{"formula": "N/Ti-terminated TiN(100) with adsorbed Ti(HBr)(NH)Br", "xc": "rev-vdW-DF2", "closest Ti(ads)–N(surf) contact [Å]": 1.97, "shortest bond from adsorbate Ti to surface Ti [Å]": 2.79, "closest Br(ads)–Ti(surf) contact [Å]": 2.84, "closest N(ads)–Ti(surf) contact [Å]": 2.05, "maximum Ti-Br bond length within the adsorbate [Å]": 2.60, "Br–H bond length in the adsorbate [Å]": 1.54}